DFT results

Task: estimate the HSE06 result for PbO2 (lead(IV) oxide) (I4/m).
Answer: ΔH_f -0.69 eV per atom
Measurements on PbO2 (plattnerite, P42/mnm) find a formation enthalpy of -277.4 kJ/mol (298.15 K).

Q: What does r2SCAN+rVV10 give for Ag2MgP2S6 (C2/c)?
A: The shear elastic modulus is 18 GPa and the E-modulus is 48 GPa.

Q: What does r2SCAN+rVV10 give for AuSnAsTe (R3m)?
A: The ΔH_f is -0.01 eV per atom.

Task: estimate the r2SCAN result for Ti2GaN MAX phase.
Answer: mass per unit volume 5.78 g/cm3, energy relative to competing phases -41 meV atom⁻¹, cohesive energy 5.57 eV per atom and total density of states (TDOS) at E_F 0.41 per eV per atom
In the lab, it shows a density of 5.75 g/cm³ (theoretical density from lattice parameters).

Q: What does r2SCAN give for CsRh10Al8Te2 (P4/mmm)?
A: The compression modulus is 89 GPa.

Q: What does r2SCAN+rVV10 give for BiAs3O6 (P212121)?
A: The magnetic moment per atom is 0.00 μB/atom.

Task: estimate the r2SCAN result for K5TeSe2 (I4/m).
Answer: average volume per atom 33.3 Å^3/atom

Task: estimate the r2SCAN result for Sr2(SO4)2·H2O (P3121).
Answer: average volume per atom 13.1 Å^3/atom

Task: estimate the r2SCAN+U result for a neutral O vacancy in NiAl2O4 (Imma) (O-rich).
Answer: formation energy E_f 6.22 eV

Q: What does PET-MAD corrected by r2SCAN+U, by classical dynamics give for MgHfO3 (magnesium hafnate) (R3c) (element: O, temperature: 1200, vacancies: 2)?
A: The log₁₀ D*(O) (value or upper bound, 1200 K, 2% O vacancies, MD with a DFT-corrected MLIP) is -7.96 cm²/s, the log O-ion conductivity (or upper bound) at 1200 K with 2% O vacancies is -2.34 log₁₀ of S/cm and the Arrhenius activation energy of oxygen diffusivity with 2% of oxygen sites unoccupied from MD simulations using a DFT-corrected machine-learning potential is 0.55 eV.

Task: estimate the r2SCAN+rVV10 result for Ir2GaAs (Pmn21).
Answer: shear elastic modulus 53 GPa and E-modulus 146 GPa

Q: What does HSE06 give for TlAuS2 (Imma)?
A: The ΔH_f is -0.11 eV per atom.

Q: What does r2SCANh give for Ba23CuW7ReO48 (F-43m)?
A: The average volume per atom is 17.0 Å^3/atom.

Task: estimate the r2SCAN+rVV10 result for orthorhombic antiperovskite Ba3SiO.
Answer: mass per unit volume 4.86 g/cm3, energy relative to competing phases 115 meV atom⁻¹ and cohesive energy 4.20 eV per atom

Q: What does r2SCAN give for the (-141) face of TiZnAl17As19 (P1)?
A: The r2SCAN molecular adsorption energy of H2 is -0.40 eV.

Q: What does HSE06 give for Mg5Al2Te8 (I-4m2)?
A: The calculated band gap is 2.27 eV.

Q: What does r2SCAN give for Zr3Ir2C2 (R-3m)?
A: The ΔH_f is -0.58 eV per atom.

Q: What does r2SCAN give for the (100) face of Zn2Ti3O8 (P4332)?
A: The surface energy is 1.03 J m-2.

Task: estimate the r2SCAN+rVV10 result for Lu2ZnSe4 (Pnma).
Answer: calculated band gap 2.10 eV

Task: estimate the r2SCAN result for CaNi7Pt48Zn7Sn (F-43m).
Answer: average volume per atom 14.8 Å^3/atom

Q: What does r2SCAN give for TiWO5 (C2/m)?
A: The shear elastic modulus is 59 GPa and the E-modulus is 157 GPa.

Q: What does r2SCAN give for AlO(OH) (aluminum oxide hydroxide) (I4/m)?
A: The Wulff-averaged surface energy is 0.27 J m-2, the fraction of the Wulff shape covered by the predominant {hkl} family is 90 %, the equilibrium morphology flatness is 1, the Wulff shape elongation is 5.52, the Wadell sphericity of the Wulff polyhedron is 0.64 and the energy of formation of a 5 nm nanocrystal is -2.401 eV per atom.
Measurements on AlO(OH) (boehmite, Cmcm) find a mean surface energy of 0.5 J/m².

Q: What does PBEsol give for LuTiNb26V26C54 (P-3m1)?
A: The ΔH_f is -0.53 eV per atom.

Task: estimate the r2SCAN+rVV10 result for LaAg2Sb2 (Cmcm).
Answer: compression modulus 71 GPa

Task: estimate the r2SCAN+rVV10 result for BiNb2S4 (R-3m).
Answer: shear elastic modulus 26 GPa and E-modulus 70 GPa

Q: What does r2SCAN give for Lu2Hf2O7 (lutetium hafnate) (C2/m)?
A: The shear elastic modulus is 29 GPa and the E-modulus is 82 GPa.

Q: What does r2SCAN give for Sm6Ni16AlSi6 (Fm-3m) (remark: 4f moments left out; the magnetic order is undecided)?
A: The magnetic moment per atom is 0.11 μB/atom.

Q: What does r2SCAN give for the (11-1) face of CaAlSiBO6 (C2)?
A: The surface energy is 1.22 J m-2.

Task: estimate the the study of a defect (r2SCAN+rVV10, along one configuration coordinate) result for Pb on Bi's site in CaBi2MgCdI2Br10 (C2).
Answer: RT width of the acceptor PL band 0.39 eV and Huang-Rhys factor of the defect 31.3

Q: What does r2SCAN give for Sc7O3N4 (R3)?
A: The compression modulus is 202 GPa.

Q: What does r2SCAN+rVV10 give for ordered Na1.5Li1.5Sb (P-3m1)?
A: The compression modulus is 26 GPa.

Q: What does r2SCAN give for Au2Hf3Zr4N6 (R-3m)?
A: The energy relative to competing phases is 77 meV atom⁻¹, the cohesive energy is 6.79 eV per atom and the total density of states (TDOS) at E_F is 0.24 per eV per atom.